{"formula": "W at the Σ7 (321)/[-111] symmetric tilt GB in bcc Mo", "case": "solute at the Mo site with the most free volume, 1 atom per 0.93 nm²", "xc": "r2SCAN meta-GGA", "remark": "this method missed its lab check", "segregation energy relative to a substitutional site in bulk Mo (negative = favorable segregation) [eV]": 0.10}